orthorhombic W-Ru-Ni compound W2RuNi (No. 25), -1% uniaxial strain along [001] | GGA-PBEsol | volume 13.7 Å³/atom
cubic cesium rubidium potassium antimonide (CsRbKSb) (No. 216) | HSEsol | volume 40.8 Å³/atom